{"formula": "CaGe(BO₃)₂", "sg": "R-3, no. 148", "xc": "r²SCAN", "average volume per atom [Å³/atom]": 10.0}
{"formula": "Nb₂Ge", "sg": "I4/mcm, no. 140", "case": "spin-orbit: if heavy", "xc": "isotropic Eliashberg theory in r²SCAN", "superconducting Tc within the isotropic approximation to Eliashberg theory [K]": 5.3, "expt.": "Nb2Ge (phase not stated): superconducting temperature = 1.9 K"}
{"formula": "YSc(BO₃)₂", "sg": "R-3, no. 148", "xc": "HSE", "calculated smallest direct gap [eV]": 6.65, "calculated Eg^SOC [eV]": 6.65}
{"formula": "CaCu₆In₆", "sg": "Immm, no. 71", "case": "(103) slab", "xc": "r²SCAN", "surface energy γ [J/m2]": 0.95}
{"formula": "LiCaSb", "sg": "Pnma, no. 62", "xc": "r²SCANh", "calculated band gap [eV]": 1.41}
{"formula": "Er₃Tl₄", "sg": "R-3, no. 148", "xc": "r²SCAN", "spread of SC gap Δ(k) over the FS, r2SCAN [%]": 21, "ξ0 (clean limit, r2SCAN) [nm]": 93, "r2SCAN London penetration depth λL in the clean limit [nm]": 85, "λ⟨ω²⟩ (r2SCAN) [meV²]": 49, "logarithmic average phonon frequency ω_log in r2SCAN [meV]": 5.5}
{"formula": "Zr₂V₂C₃", "sg": "C2/m, no. 12", "xc": "isotropic Eliashberg theory in r²SCAN", "superconducting Tc within the isotropic approximation to Eliashberg theory [K]": 0.4}
{"formula": "D019 Mn₃Ge", "case": "(20-21) slab", "xc": "r²SCAN", "surface energy γ [J/m2]": 1.32}
{"formula": "RbHg₃Br₇", "sg": "C2/m, no. 12", "xc": "r²SCAN+rVV10", "net spin moment [μ_B/atom]": 0.00}
{"formula": "Pd₃Pt₂", "sg": "I4/mmm, no. 139", "case": "wavelength: 633, thickness: 10", "xc": "GGA-PBEsol", "CIE 1976 colour parameter b*": 4, "chroma in the L*a*b* color space": 4, "fraction of incident solar radiation absorbed by a flat surface [%]": 20, "visible light transmittance of a film 10 nm thick [%]": 20, "photon-energy span of the hyperbolic band [eV]": 0.00, "polarised reflectance contrast ΔR at 633 nm [points]": 0}
{"formula": "Pt₂RhGe", "sg": "Fmmm, no. 69", "xc": "r²SCAN", "rms Fermi velocity [10⁵ m/s]": 2.51, "ωp (E ∥ a) [eV]": 3.31, "unscreened plasma frequency along b [eV]": 3.15, "c-axis plasma frequency [eV]": 2.78}
{"formula": "ZnAl5O8", "sg": "F-43m", "xc": "r²SCAN", "net spin moment [μ_B/atom]": 0.00}
{"formula": "YZr2Sn", "sg": "I4/mmm", "xc": "r²SCAN", "average volume per atom [Å³/atom]": 24.3}
{"formula": "Sr2Ta2O7", "sg": "Fd-3m", "xc": "HSE", "largest principal value of the lattice thermal conductivity tensor at room temperature (HSE06, phonon BTE) [W m⁻¹ K⁻¹]": 4.74}
{"formula": "ordered Zr₀.₅Ti₀.₅Te₂", "sg": "P2/m, no. 10", "xc": "r²SCAN+rVV10", "incompressibility [GPa]": 29}
{"formula": "BaAg2", "sg": "Imma", "case": "(10-11) surface", "xc": "r²SCAN", "surface energy γ [J/m2]": 0.52}